Simulation summary

[HSE06 hybrid DFT] one F atom replacing one O atom in a-InGaZnO4, O site with Ga–O = 2.02 Å and In–O = 2.11, 2.16, 2.29 Å before defect formation (remark: a learned potential made the glass; not checked against measurements; one site in one model): E_CBM - E(1+/1-) = -1.44 eV